First-principles data

crystal  symmetry  system  theory  remark  result
Al5Ru3Mo3  Cm  +2.4% biaxial strain parallel to (001), zero out-of-plane strain  DFT (PBEsol)  -  N(E) within ~0.4 eV of EF 0.761 states/eV per atom; energy difference ΔE with respect to the unstrained lattice 17.89 meV/atom; mean in-plane normal stress in the tension-positive convention 7.774 GPa
MgRh6P4  P-6m2  -  DFT (PBEsol)  -  N(E) within ~0.4 eV of EF 0.438 states/eV per atom
Ti2TaC2Si  P3m1  applied [1-100]–[11-20] shear of +4.5%  r2SCAN meta-GGA  doubtful: the average over energy may be far from the value at the Fermi level itself, and can even change the other way  N(E) within ~0.4 eV of EF 0.320 states/eV per atom
PtTiS2Se2  P3m1  -  PBE+D3(BJ)  -  N(E) within ~0.4 eV of EF 0.276 states/eV per atom
Sn4Si4C5Ge3  P3m1  at 6 GPa  rev-vdW-DF2  -  N(E) within ~0.4 eV of EF 0.166 states/eV per atom
VTiW2O8  Immm  biaxial ε∥ = -2.4%, (001) plane  DFT (PBE)  not the ground state  N(E) within ~0.4 eV of EF 0.389 states/eV per atom; spin polarization P close to the Fermi level 17.29 %; maximum local spin moment 1.197 Bohr magnetons; mean in-plane normal stress in the tension-positive convention -16.25 GPa
TiHf5N6  P4/mmm  [100] axis strained uniaxially by +2%  AM05  -  N(E) within ~0.4 eV of EF 0.332 states/eV per atom; energy difference ΔE with respect to the unstrained lattice 5.090 meV/atom; applied uniaxial stress (σ > 0 for tension) 7.237 GPa
FeSb  Cmcm  biaxial ε∥ = -0.5%, (001) plane  rSCAN  -  N(E) within ~0.4 eV of EF 0.710 states/eV per atom; maximum local spin moment 2.113 Bohr magnetons
Nb4TiZrN6  C2  -  DFT (PBEsol)  -  N(E) within ~0.4 eV of EF 0.404 states/eV per atom
Al2Ga4N3P3  Cm  biaxial ε∥ = -3%, (100) plane  DFT (PBE)  -  N(E) within ~0.4 eV of EF 0.030 states/eV per atom
Pd8Pb3Si  P-6m2  on the lattice of Pd8Ge3Si  r2SCAN meta-GGA  -  N(E) within ~0.4 eV of EF 0.335 states/eV per atom
Al5Cr  P6322  biaxial ε∥ = +0.75%, (0001) plane  SCAN  -  N(E) within ~0.4 eV of EF 0.303 states/eV per atom
Sb  R-3m  -  PBE+D3(BJ)  doubtful  N(E) within ~0.4 eV of EF 0.424 states/eV per atom; ΔE relative to R-3m 9.43 meV/atom
Pb3Si4C5Ge2  Cm  in the unit cell of Sn3Si4C5Ge2  r2SCAN meta-GGA  -  N(E) within ~0.4 eV of EF 0.221 states/eV per atom
AlAg6Co5  P3m1  -  BLYP  -  N(E) within ~0.4 eV of EF 0.793 states/eV per atom; spin polarization P close to the Fermi level -62.74 %; maximum local spin moment 1.755 Bohr magnetons
AlBP2  P-6m2  -  PBE+D3(BJ)  -  N(E) within ~0.4 eV of EF 0.310 states/eV per atom
Ti2WNbO8  Pm  -  DFT (PBEsol)  -  N(E) within ~0.4 eV of EF 0.430 states/eV per atom
NaInO  P4/mmm  -  DFT (PBEsol)  -  N(E) within ~0.4 eV of EF 0.229 states/eV per atom
Ta4S3Se5  Pm  +0.5% biaxial strain in the (001) plane  optB88-vdW  doubtful  N(E) within ~0.4 eV of EF 0.624 states/eV per atom
Ta2HfC3  Cmmm  -  rSCAN  -  N(E) within ~0.4 eV of EF 0.262 states/eV per atom
Pt2Ni2GeSi3  Pm  at 10 GPa  DFT (PBE)  -  N(E) within ~0.4 eV of EF 0.265 states/eV per atom
Hf2ZrNbO8  R3m  -  DFT (PBE)  doubtful  N(E) within ~0.4 eV of EF 0.330 states/eV per atom
Ga4Hg4SSe7  P3m1  -  DFT-LDA  -  N(E) within ~0.4 eV of EF 0.456 states/eV per atom
Ti3C2Si  P63/mmc  +1.5% biaxial strain in the (0001) plane  DFT-LDA  -  N(E) within ~0.4 eV of EF 0.315 states/eV per atom
W4RbCsS12  F-43m  -  DFT (PBEsol)  -  N(E) within ~0.4 eV of EF 0.478 states/eV per atom
Cu8HfSc3  R3m  in the unit cell of Sc3HfIr8  r2SCAN meta-GGA  -  N(E) within ~0.4 eV of EF 0.820 states/eV per atom
Al3O4  Imma  at 6 GPa  DFT (PBE)  -  N(E) within ~0.4 eV of EF 0.180 states/eV per atom
W3Nb2TaC5  Cm  biaxial ε∥ = -2%, (010) plane  DFT (PBEsol)  -  N(E) within ~0.4 eV of EF 0.382 states/eV per atom; energy difference ΔE with respect to the unstrained lattice 18.17 meV/atom; mean in-plane normal stress in the tension-positive convention -12.57 GPa
TaSiC2  P3m1  +1% biaxial strain in the (0001) plane  DFT (PBE)  -  N(E) within ~0.4 eV of EF 0.332 states/eV per atom; energy difference ΔE with respect to the unstrained lattice 2.961 meV/atom; mean in-plane normal stress in the tension-positive convention 3.910 GPa
Cu2NiO4  I41/a  -  DFT (PBE)  -  N(E) within ~0.4 eV of EF 0.540 states/eV per atom
HgPt2Te3  P-3m1  biaxial ε∥ = -2%, (0001) plane  r2SCAN meta-GGA  -  N(E) within ~0.4 eV of EF 0.218 states/eV per atom; energy difference ΔE with respect to the unstrained lattice 7.396 meV/atom; mean in-plane normal stress in the tension-positive convention -2.301 GPa
Cu8NiPt3  Pmmm  +1.5% uniaxial deformation along [100], cell otherwise fixed  DFT (PBEsol)  -  N(E) within ~0.4 eV of EF 0.613 states/eV per atom; energy difference ΔE with respect to the unstrained lattice 1.885 meV/atom; applied uniaxial stress (σ > 0 for tension) 3.575 GPa